Calculations on the reaction Ni(acac)2(g) + 1/2 Si2Cl6(g) + 9/2 H2(g) → NiSi(s) + 2 CH2CHCHCCH2(g) + 3 HCl(g) + 4 H2O(g) (acac: acetylacetonate) with CCSD(T) with measured sublimation enthalpies and rev-vdW-DF2's formation energy of the solid yield a ΔH_rxn(298 K) of 3.97 eV.
With HSE06 on r2SCAN geometries, we obtain for an O atom (bonded to 3 In and 1 Ga at 1.80 to 2.52 Å) in amorphous InGaZnO4 cooled from the melt at 3 K/ps (non-defective cell, melt-quench realization 6) (remark: such values missed their lab check; a learned potential made the glass; the sign means little, as η is near 1) a C_Q (e²qQ/h) of ¹⁷O of -2.40 MHz.